Relaxed structures from a DFT study of Cr on Si's site at the 30° Shockley partial in Si (Fd-3m)

They can include metastable forms and reference structures, such as a clean host or a free molecule. Learned potentials proposed many of the starting structures, and made any amorphous part.

The defect in the dipole's cell (CrSi575, net moment 2 μB), relaxed in r2SCAN:
576
Lattice="20.5541 -18.8822 0.9265 19.5229 18.8822 -0.7957 0 0 15.3992" pbc="T T T"
Si 11.989 9.03 -0.318
Si 27.572 9.814 -0.256
Si 25.39 6.664 -0.158
Si 25.365 9.014 -0.177
Si 14.229 9.811 -0.207
Si 14.252 12.18 -0.195
Si 16.551 3.533 -0.078
Si 16.5 5.889 -0.149
Si 23.178 5.88 -0.113
Si 18.725 6.668 -0.118
Si 18.705 9.025 -0.14
Si 20.93 9.806 -0.133
Si 20.937 12.163 -0.111
Si 23.157 12.948 -0.134
Si 16.495 12.954 -0.127
Si 16.552 15.315 -0.063
Si 23.19 15.305 -0.073
Si 21.028 2.741 -0.032
Si 23.239 3.527 -0.049
Si 18.795 16.106 -0.031
Si 12.378 -0.411 0.142
Si 18.923 -0.396 0.093
Si 14.55 0.389 0.074
Si 21.131 0.387 0.083
Si 27.974 0.425 0.078
Si 19.052 -2.749 0.187
Si 12.421 -2.779 0.266
Si 25.784 -2.731 0.277
Si 28.088 -6.657 0.41
Si 10.287 -6.036 0.434
Si 10.283 -3.727 0.434
Si 30.319 -5.829 0.509
Si 30.329 -3.437 0.46
Si 8.049 -6.734 0.557
Si 5.875 -2.774 0.667
Si 32.612 -2.727 0.746
Si 5.946 -0.393 0.841
Si 32.784 -0.361 0.941
Si 3.781 0.41 0.929
Si 39.529 -0.407 1.057
Si 37.332 0.404 1.093
Si 4.061 2.764 1.154
Si 6.33 3.529 1.238
Si 6.375 5.894 1.316
Si 33.094 3.601 1.404
Si 33.137 5.941 1.463
Si 8.624 6.647 1.518
Si 28.714 6.694 1.623
Si 28.694 9.037 1.638
Si 10.872 9.841 1.58
Si 9.182 -0.624 1.714
Si 30.963 2.649 1.654
Si 10.949 2.694 1.68
Si 13.135 5.88 1.681
Si 15.354 9.032 1.732
Si 13.173 3.516 1.764
Si 26.573 3.528 1.82
Si 19.845 5.881 1.816
Si 26.515 5.883 1.755
Si 15.366 6.669 1.759
Si 22.063 6.662 1.81
Si 22.039 9.015 1.789
Si 17.587 9.81 1.78
Si 24.255 9.796 1.754
Si 24.254 12.146 1.772
Si 17.602 12.171 1.801
Si 19.833 12.953 1.821
Si 17.683 2.744 1.869
Si 24.368 2.741 1.876
Si 19.902 3.526 1.879
Si 19.882 15.311 1.887
Si 22.109 16.106 1.874
Si 15.599 -0.399 2.046
Si 22.293 -0.398 1.997
Si 11.243 0.367 2.038
Si 17.805 0.392 2.012
Si 24.505 0.388 1.974
Si 17.96 -16.108 2.078
Si 20.188 -15.316 2.065
Si 20.24 -12.957 2.143
Si 20.184 -3.532 2.119
Si 15.726 -2.753 2.131
Si 22.404 -2.751 2.129
Si 29.126 -0.235 2.106
Si 15.822 -12.156 2.192
Si 22.471 -12.173 2.162
Si 15.823 -9.807 2.224
Si 22.491 -9.811 2.195
Si 18.039 -9.022 2.188
Si 24.725 -9.028 2.245
Si 18.018 -6.669 2.179
Si 24.723 -6.661 2.228
Si 13.57 -5.906 2.241
Si 20.236 -5.886 2.172
Si 13.528 -3.553 2.192
Si 26.948 -3.487 2.236
Si 11.388 -9.068 2.346
Si 26.958 -5.862 2.308
Si 9.168 -2.884 2.325
Si 29.179 -2.625 2.328
Si 29.198 -9.852 2.404
Si 11.375 -6.729 2.369
Si 31.438 -6.658 2.465
Si 6.942 -5.96 2.498
Si 6.96 -3.62 2.541
Si 33.683 -5.895 2.64
Si 33.723 -3.524 2.695
Si 7.251 0.365 2.69
Cr 31.411 0.462 2.697
Si 35.985 -2.774 2.788
Si 2.709 -0.407 2.847
Si 0.518 0.401 2.891
Si 36.17 -0.41 2.976
Si 33.992 0.464 3.009
Si 7.476 2.705 3.146
Si 34.19 2.814 3.295
Si 32.024 6.706 3.409
Si 9.747 3.432 3.536
Si 29.838 3.619 3.518
Si 9.751 5.824 3.477
Si 29.805 5.952 3.54
Si 11.989 9.031 3.532
Si 11.987 6.649 3.579
Si 14.226 9.82 3.641
Si 27.585 9.804 3.585
Si 14.319 2.736 3.731
Si 16.495 5.884 3.701
Si 23.187 5.879 3.732
Si 18.722 6.665 3.731
Si 25.398 6.668 3.682
Si 18.706 9.023 3.707
Si 25.371 9.019 3.668
Si 20.93 9.806 3.715
Si 14.242 12.193 3.655
Si 20.943 12.164 3.735
Si 23.166 12.949 3.712
Si 16.486 12.961 3.724
Si 21.033 2.741 3.813
Si 27.673 2.748 3.757
Si 16.546 3.526 3.772
Si 23.243 3.525 3.792
Si 16.534 15.323 3.792
Si 23.213 15.307 3.77
Si 18.776 16.108 3.82
Si 18.961 -0.395 3.928
Si 25.552 -0.395 3.949
Si 21.167 0.388 3.913
Si 27.743 0.385 3.898
Si 21.272 -16.114 3.983
Si 16.884 -15.299 4.028
Si 23.515 -15.321 4.012
Si 19.059 -2.749 4.033
Si 12.227 -0.429 4.047
Si 14.44 0.386 3.952
Si 23.573 -12.961 4.09
Si 16.916 -12.945 4.102
Si 19.137 -12.165 4.077
Si 19.146 -9.809 4.11
Si 21.37 -9.029 4.117
Si 21.353 -6.673 4.105
Si 16.902 -5.892 4.105
Si 23.579 -5.895 4.136
Si 16.85 -3.539 4.055
Si 23.534 -3.538 4.075
Si 12.415 -2.775 4.122
Si 25.755 -2.743 4.119
Si 25.816 -12.187 4.158
Si 12.507 -9.843 4.239
Si 25.842 -9.82 4.183
Si 14.711 -9.032 4.159
Si 14.692 -6.682 4.154
Si 28.081 -9.04 4.301
Si 28.087 -6.66 4.259
Si 10.245 -5.916 4.29
Si 10.225 -3.555 4.296
Si 30.325 -3.456 4.297
Si 8.047 -6.731 4.404
Si 30.323 -5.843 4.36
Si 5.917 -2.795 4.508
Si 32.602 -2.736 4.624
Si 6.127 -0.432 4.628
Si 3.919 0.391 4.731
Si 32.866 -0.387 4.93
Si 39.448 -0.402 4.913
Si 37.237 0.407 4.96
Si 4.081 2.755 4.992
Si 30.756 0.614 5.097
Si 6.344 3.519 5.071
Si 6.383 5.888 5.157
Si 33.113 3.621 5.255
Si 33.127 5.957 5.32
Si 8.629 6.646 5.363
Si 10.873 9.841 5.431
Si 10.923 2.68 5.545
Si 30.905 2.891 5.46
Si 13.127 5.869 5.534
Si 28.707 6.698 5.496
Si 28.692 9.04 5.498
Si 13.16 3.501 5.618
Si 26.503 5.896 5.608
Si 15.361 6.662 5.607
Si 15.353 9.027 5.576
Si 22.039 9.014 5.636
Si 17.587 9.807 5.626
Si 24.255 9.794 5.602
Si 24.25 12.142 5.625
Si 17.606 12.168 5.643
Si 17.688 2.745 5.715
Si 24.35 2.744 5.73
Si 19.904 3.526 5.725
Si 26.548 3.545 5.663
Si 19.848 5.881 5.662
Si 22.065 6.661 5.654
Si 19.837 12.953 5.664
Si 19.888 15.311 5.725
Si 22.117 16.107 5.711
Si 17.831 0.392 5.833
Si 17.944 -16.113 5.937
Si 20.175 -15.319 5.921
Si 15.634 -0.4 5.851
Si 22.25 -0.401 5.873
Si 28.849 -0.409 5.872
Si 24.446 0.391 5.86
Si 20.23 -12.961 5.995
Si 15.818 -12.153 6.043
Si 22.461 -12.176 6.015
Si 22.482 -9.817 6.046
Si 18.037 -9.024 6.041
Si 18.014 -6.671 6.033
Si 20.231 -5.89 6.024
Si 13.534 -3.556 6.04
Si 20.178 -3.535 5.971
Si 15.732 -2.754 5.972
Si 22.396 -2.753 5.981
Si 11.093 0.348 5.988
Si 15.82 -9.805 6.076
Si 24.715 -9.04 6.097
Si 24.706 -6.679 6.078
Si 13.575 -5.909 6.083
Si 26.9 -3.531 6.082
Si 11.387 -9.072 6.169
Si 11.378 -6.734 6.169
Si 26.938 -5.894 6.157
Si 29.134 -2.732 6.17
Si 29.199 -9.853 6.253
Si 31.439 -6.659 6.321
Si 9.144 -2.875 6.302
Si 6.937 -5.963 6.351
Si 6.944 -3.626 6.418
Si 33.682 -5.89 6.5
Si 33.722 -3.516 6.574
Si 2.757 -0.404 6.632
Si 7.093 0.393 6.64
Si 35.983 -2.759 6.652
Si 0.557 0.401 6.684
Si 36.109 -0.392 6.876
Si 9.142 -0.622 6.956
Si 33.891 0.452 6.966
Si 7.448 2.723 7.015
Si 34.15 2.8 7.159
Si 9.745 5.83 7.331
Si 32.021 6.724 7.272
Si 9.732 3.441 7.391
Si 29.824 3.592 7.435
Si 29.813 5.938 7.413
Si 11.984 6.648 7.429
Si 11.991 9.028 7.381
Si 27.572 9.814 7.432
Si 16.502 5.888 7.548
Si 25.386 6.67 7.537
Si 25.364 9.018 7.52
Si 14.23 9.812 7.487
Si 14.254 12.182 7.499
Si 14.334 2.736 7.578
Si 27.646 2.771 7.596
Si 16.554 3.531 7.62
Si 23.231 3.529 7.646
Si 23.176 5.882 7.585
Si 18.728 6.667 7.579
Si 18.707 9.024 7.556
Si 20.932 9.805 7.564
Si 20.938 12.162 7.584
Si 23.159 12.947 7.562
Si 16.497 12.955 7.567
Si 16.556 15.316 7.632
Si 23.192 15.304 7.622
Si 21.022 2.741 7.666
Si 18.797 16.107 7.664
Si 21.283 -16.116 7.823
Si 12.381 -0.411 7.842
Si 18.918 -0.396 7.792
Si 25.577 -0.4 7.793
Si 14.555 0.389 7.773
Si 21.123 0.387 7.78
Si 27.763 0.42 7.76
Si 16.858 -15.313 7.883
Si 23.525 -15.325 7.85
Si 23.578 -12.965 7.933
Si 19.128 -12.172 7.929
Si 16.843 -3.535 7.907
Si 23.526 -3.539 7.927
Si 19.052 -2.749 7.886
Si 16.904 -12.955 7.954
Si 25.821 -12.196 8.003
Si 19.143 -9.815 7.961
Si 25.842 -9.827 8.031
Si 14.706 -9.03 8.012
Si 21.367 -9.033 7.968
Si 14.682 -6.68 8.007
Si 21.351 -6.676 7.956
Si 16.894 -5.889 7.957
Si 23.576 -5.897 7.988
Si 12.423 -2.779 7.965
Si 25.749 -2.751 7.974
Si 12.491 -9.814 8.094
Si 28.082 -6.666 8.111
Si 10.288 -6.037 8.132
Si 10.284 -3.728 8.133
Si 28.08 -9.045 8.152
Si 30.319 -5.846 8.213
Si 30.319 -3.458 8.164
Si 8.05 -6.734 8.251
Si 5.877 -2.777 8.363
Si 32.589 -2.713 8.501
Si 5.948 -0.394 8.531
Si 3.783 0.409 8.615
Si 39.534 -0.406 8.73
Si 37.339 0.404 8.769
Si 32.789 -0.364 8.915
Si 4.062 2.763 8.85
Si 6.331 3.529 8.936
Si 6.375 5.893 9.015
Si 33.106 3.617 9.13
Si 33.129 5.955 9.175
Si 8.625 6.646 9.218
Si 28.691 6.735 9.335
Si 28.684 9.067 9.343
Si 10.874 9.836 9.28
Si 9.181 -0.625 9.412
Si 10.95 2.693 9.38
Si 30.901 2.882 9.375
Si 13.136 5.879 9.381
Si 15.357 9.028 9.426
Si 13.174 3.515 9.464
Si 26.543 3.548 9.524
Si 19.846 5.881 9.516
Si 26.501 5.901 9.458
Si 15.368 6.666 9.456
Si 22.064 6.663 9.511
Si 22.039 9.016 9.489
Si 17.59 9.808 9.476
Si 24.255 9.798 9.454
Si 24.253 12.147 9.472
Si 17.607 12.168 9.495
Si 19.837 12.952 9.517
Si 17.684 2.745 9.57
Si 24.346 2.746 9.579
Si 19.902 3.526 9.581
Si 19.889 15.309 9.581
Si 22.114 16.105 9.57
Si 15.603 -0.398 9.748
Si 22.258 -0.4 9.711
Si 28.814 -0.38 9.716
Si 11.242 0.366 9.737
Si 17.81 0.393 9.717
Si 24.454 0.392 9.698
Si 17.961 -16.114 9.778
Si 20.187 -15.318 9.762
Si 20.237 -12.961 9.841
Si 20.178 -3.535 9.821
Si 15.728 -2.752 9.832
Si 22.394 -2.753 9.834
Si 15.819 -12.154 9.897
Si 22.468 -12.178 9.861
Si 15.821 -9.805 9.925
Si 22.484 -9.819 9.895
Si 18.037 -9.024 9.889
Si 24.717 -9.041 9.945
Si 18.015 -6.671 9.88
Si 24.706 -6.679 9.928
Si 13.571 -5.903 9.942
Si 20.231 -5.889 9.874
Si 13.529 -3.55 9.893
Si 26.897 -3.529 9.937
Si 11.386 -9.061 10.049
Si 26.937 -5.892 10.009
Si 9.168 -2.885 10.024
Si 29.122 -2.71 10.022
Si 30.882 0.617 9.964
Si 29.199 -9.854 10.104
Si 11.375 -6.724 10.07
Si 31.448 -6.664 10.166
Si 6.944 -5.963 10.197
Si 6.959 -3.622 10.24
Si 33.697 -5.907 10.341
Si 33.745 -3.542 10.402
Si 7.245 0.364 10.388
Si 36.012 -2.774 10.49
Si 2.72 -0.407 10.532
Si 0.534 0.402 10.57
Si 36.289 -0.418 10.689
Si 34.128 0.393 10.743
Si 7.474 2.704 10.845
Si 34.202 2.768 10.992
Si 32.028 6.72 11.123
Si 9.746 3.431 11.235
Si 9.751 5.823 11.177
Si 11.991 9.028 11.233
Si 29.797 3.717 11.273
Si 29.79 6.025 11.259
Si 11.987 6.647 11.279
Si 14.232 9.807 11.338
Si 27.582 9.811 11.299
Si 14.256 12.173 11.35
Si 14.319 2.737 11.432
Si 27.658 2.771 11.447
Si 16.495 5.885 11.401
Si 23.184 5.882 11.438
Si 18.722 6.666 11.432
Si 25.395 6.675 11.392
Si 18.706 9.024 11.407
Si 25.368 9.024 11.373
Si 20.931 9.807 11.415
Si 20.943 12.165 11.435
Si 16.496 12.95 11.422
Si 23.166 12.95 11.413
Si 21.032 2.743 11.519
Si 16.546 3.527 11.473
Si 23.241 3.528 11.504
Si 16.554 15.308 11.486
Si 23.212 15.308 11.471
Si 18.792 16.105 11.517
Si 18.961 -0.393 11.64
Si 21.167 0.39 11.636
Si 27.711 0.406 11.62
Si 21.277 -16.114 11.678
Si 16.884 -15.309 11.727
Si 23.518 -15.32 11.709
Si 19.06 -2.747 11.738
Si 12.226 -0.428 11.747
Si 25.536 -0.395 11.658
Si 14.44 0.387 11.653
Si 16.918 -12.953 11.801
Si 23.576 -12.961 11.788
Si 19.137 -12.168 11.776
Si 19.146 -9.812 11.81
Si 21.37 -9.03 11.817
Si 21.351 -6.674 11.807
Si 16.904 -5.889 11.807
Si 23.577 -5.895 11.839
Si 16.852 -3.536 11.757
Si 23.528 -3.539 11.78
Si 12.415 -2.774 11.823
Si 25.749 -2.745 11.828
Si 25.818 -12.187 11.858
Si 12.509 -9.831 11.944
Si 25.843 -9.819 11.883
Si 14.713 -9.025 11.861
Si 14.694 -6.677 11.855
Si 28.083 -9.04 12.001
Si 28.092 -6.66 11.958
Si 10.243 -5.913 11.991
Si 10.223 -3.552 11.997
Si 30.344 -3.452 11.999
Si 8.045 -6.725 12.111
Si 30.33 -5.841 12.053
Si 5.916 -2.796 12.208
Si 32.636 -2.74 12.322
Si 6.122 -0.432 12.329
Si 3.912 0.391 12.432
Si 30.952 0.608 12.427
Si 33.017 -0.407 12.638
Si 39.519 -0.409 12.613
Si 37.341 0.402 12.652
Si 4.08 2.755 12.692
Si 6.343 3.519 12.771
Si 33.139 3.612 12.944
Si 6.383 5.888 12.857
Si 33.144 5.95 13.019
Si 30.943 2.857 13.097
Si 8.629 6.646 13.063
Si 10.873 9.843 13.13
Si 10.922 2.68 13.245
Si 13.126 5.869 13.235
Si 28.709 6.705 13.231
Si 28.693 9.046 13.215
Si 13.158 3.501 13.319
Si 26.508 5.895 13.314
Si 15.36 6.661 13.309
Si 15.354 9.025 13.279
Si 22.037 9.016 13.339
Si 17.588 9.806 13.329
Si 24.253 9.796 13.307
Si 24.248 12.144 13.328
Si 17.607 12.166 13.348
Si 17.687 2.747 13.417
Si 24.362 2.743 13.437
Si 19.904 3.528 13.43
Si 26.56 3.543 13.377
Si 19.846 5.883 13.365
Si 22.064 6.663 13.359
Si 19.838 12.952 13.367
Si 19.89 15.31 13.429
Si 22.119 16.107 13.415
Si 29.022 -0.342 13.469
Si 17.828 0.394 13.539
Si 17.964 -16.112 13.631
Si 20.188 -15.313 13.618
Si 15.632 -0.399 13.553
Si 22.281 -0.396 13.59
Si 24.49 0.392 13.595
Si 20.239 -12.956 13.693
Si 15.828 -12.15 13.74
Si 22.468 -12.17 13.714
Si 22.489 -9.81 13.745
Si 18.041 -9.021 13.741
Si 18.018 -6.668 13.734
Si 20.235 -5.886 13.726
Si 13.534 -3.555 13.741
Si 20.184 -3.531 13.675
Si 15.731 -2.753 13.673
Si 22.403 -2.75 13.689
Si 11.089 0.348 13.688
Si 15.825 -9.802 13.775
Si 24.722 -9.03 13.796
Si 24.718 -6.666 13.777
Si 13.575 -5.907 13.784
Si 26.928 -3.506 13.782
Si 11.387 -9.066 13.873
Si 11.378 -6.73 13.87
Si 26.953 -5.874 13.854
Si 29.165 -2.684 13.853
Si 29.2 -9.853 13.953
Si 31.442 -6.655 14.02
Si 9.142 -2.874 14.003
Si 6.935 -5.961 14.057
Si 6.941 -3.623 14.122
Si 33.695 -5.915 14.191
Si 33.746 -3.555 14.249
Si 36.004 -2.774 14.341
Si 2.764 -0.405 14.347
Si 7.086 0.393 14.343
Si 0.568 0.4 14.405
Si 36.235 -0.414 14.553
Si 34.064 0.427 14.59
Si 9.138 -0.621 14.657
Si 7.445 2.723 14.716
Si 34.182 2.787 14.847
Si 9.744 5.829 15.031
Si 32.033 6.718 14.965
Si 9.73 3.441 15.091
Si 29.899 3.5 15.139
Si 29.85 5.871 15.108
Si 11.982 6.65 15.129
Si 14.332 2.737 15.278
Si 27.693 2.756 15.29
Si 21.286 -16.114 15.525
Si 25.725 -0.378 15.496
Si 16.873 -15.307 15.575
Si 23.527 -15.323 15.552
Si 23.58 -12.963 15.633
Si 19.137 -12.166 15.627
Si 16.843 -3.535 15.607
Si 23.553 -3.524 15.628
Si 16.917 -12.951 15.651
Si 25.822 -12.192 15.703
Si 19.151 -9.809 15.66
Si 25.845 -9.822 15.731
Si 14.708 -9.031 15.711
Si 21.375 -9.024 15.668
Si 14.684 -6.681 15.706
Si 21.363 -6.666 15.656
Si 16.894 -5.888 15.657
Si 23.591 -5.883 15.687
Si 12.495 -9.818 15.791
Si 28.083 -9.038 15.851
